Simulation summary

formula; case; method; remark; result
amorphous In-Ga-Zn oxide (In:Ga:Zn = 1:3:2); "Ga atom (bonded to 5 O; 3.18 Å from the defect) at an O vacancy with one H 3.8 Å away (charge -1; as H on metal; the missing O was bonded to 3 Ga; the metals nearest to the vacant site are Ga at 1.4 Å, In at 2.1 Å, Zn at 2.4 Å, Ga at 3.3 Å and Ga at 3.4 Å)"; r²SCAN; "such values missed their lab check; a learned potential made the glass; metals trap two of the electrons, and in HSE06 such forms are almost never as stable as charge +1"; "quadrupole coupling C_Q of ⁷¹Ga 20.3 MHz; field-gradient asymmetry η 0.59"
a (001) superlattice of perovskite SrTiO3 and SrHfO3; 1 and 3 cation planes in turn, stress-free, space group Pc; HSE06 on r2SCAN+rVV10 geometries; not checked against measurements; computed band gap 4.5 eV